lithium niobite (LiNbO₂), -1% axial strain in the [112̄0] direction by r²SCAN+D3(BJ)-ATM -> E_strain 1.273 meV/atom, tension-positive uniaxial stress -4.348 GPa
KLuSe₂ (P3̄m1), biaxially strained by -1% in the (101̄0) plane by DFT-PBEsol -> E_strain 1.481 meV/atom, average of the two in-plane principal stresses (tension taken as positive) -0.879 GPa
3R-CuInO₂, +1% axial strain in the [0001] direction by r²SCAN-L -> E_strain 0.778 meV/atom, tension-positive uniaxial stress 2.378 GPa
HfPtPdCu (I4̄m2), biaxially strained by +0.8% in the (001) plane by MACE-MPA-0 (machine-learned potential) -> E_strain 1.277 meV/atom, average of the two in-plane principal stresses (tension taken as positive) 1.597 GPa
β-HgS (F4̄3m), +0.5% axial strain in the [001] direction by DFT-r2SCAN -> E_strain 0.038 meV/atom, tension-positive uniaxial stress 0.100 GPa
K2LiAlH6 (Fm-3m), +1.6% biaxial strain in the (001) plane, other dimensions held by r²SCAN+D3(BJ)-ATM -> E_strain 1.388 meV/atom, average of the two in-plane principal stresses (tension taken as positive) 1.161 GPa
In₂GaP₃ (I4̄m2), biaxially strained by -0.75% in the (001) plane by vdW-DF2 -> E_strain 0.745 meV/atom, average of the two in-plane principal stresses (tension taken as positive) -0.622 GPa
Sr₂GeO₄ (I4/mmm), biaxially strained by +2% in the (001) plane by DFT-PBEsol -> E_strain 6.541 meV/atom, average of the two in-plane principal stresses (tension taken as positive) 4.119 GPa
In₂Al₃As₃P₂ (R3m), biaxially strained by +0.5% in the (0001) plane by GFN1-xTB (tight binding) -> E_strain 0.395 meV/atom, average of the two in-plane principal stresses (tension taken as positive) 0.598 GPa
L12 Pd3Sn (Pm-3m), +0.75% biaxial strain in the (111) plane by PET-OMAD-S (machine-learned potential) -> E_strain 1.482 meV/atom, average of the two in-plane principal stresses (tension taken as positive) 1.986 GPa
Ag₂CdSiSSe₃ (Cm), (001) plane strained biaxially by +2%, remaining dimensions unchanged by DFT-PBEsol -> E_strain 7.194 meV/atom, average of the two in-plane principal stresses (tension taken as positive) 2.298 GPa
ordered Mg₀.₅Hg₀.₅Se (P4̄m2), biaxially strained by +3.6% in the (001) plane by PET-OMat-S (machine-learned potential) -> E_strain 8.957 meV/atom, average of the two in-plane principal stresses (tension taken as positive) 1.376 GPa